Calculated properties

crystal; symmetry; method; result
12H-Na2Ba6Ru2V2O17; -; r²SCAN; "formation energy relative to the convex hull 0.0 meV per atom; cohesive energy Ec 5.52 eV per atom; mass per unit volume 5.46 g/cm3"
Mg6RhGa2; P-62m; r²SCAN; "color coordinate L* 87; CIELAB a* (+ red, − green) 3; CIELAB yellow-blue coordinate b* 3; C* (CIELAB color) 4"
ordered VI0.5Br2.5; P1; r²SCAN+U+rVV10 shifted to the HSE06 gap; "principal index of refraction at λ = 589 nm with vibration direction 30° from c 2.23; refractive index at 589 nm in a direction 27° from the b axis 2.31; refractive index at 589 nm for light polarized at 42° to a 2.60"
Ca8Mg2Pt; C2/m; r²SCAN; "per-atom electron population of the occupied Pt(5d) states 9.5; occupied Pt 5d band centre relative to EF -3.07 eV"